Calculations on interstitial Co in amorphous AlN (charge +3 e, most stable site in each amorphous cell, cell-averaged) with DFT-r2SCAN (remark: a learned potential made the glass; an electronic state is unsure; charge or spin leaves the guest in some cells) yield a q_Bader(Co) of 0.97 e and a total spin moment M_tot of 2 μ_B.
Calculations on a surface Co atom (bonded to 9 Co, and to C and 2 Co of the adsorbate; 0.1 Å above the adsorbate-free surface's top heavy atom) beside the adsorbed product of the step CCTBA → CO* + C11H10Co2O5* (CCTBA dissociates at its Co-C bond) on bare Co(0001) surface (surface coverage 1.19 nm⁻²) with r2SCAN on r2SCAN+rVV10 geometries (remark: the product may have lower forms) yield a ground-state q_Bader(Co) of 0.09 e, a q_Bader(Co) with the core hole (hole charge included) of -0.01 e, a m_spin at the Co site (ground state) of 1.71 μ_B and a Co atomic spin moment (core-hole state) of 0.39 μ_B.
With DFT-r2SCAN, we obtain for an interstitial Co atom in sp²-bonded a-BN (charge +1 e, most stable site in each amorphous cell, cell-averaged) (remark: the glass is a bond-switching model) a q_Bader(Co) of 0.92 e and a total spin moment M_tot of 2 μ_B.
Calculations on interstitial Co in amorphous Sc2O3 (charge +3 e, most stable site in each amorphous cell, cell-averaged) with DFT-r2SCAN (remark: a learned potential made the glass) yield a q_Bader(Co) of 1.40 e and a total spin moment M_tot of 2 μ_B.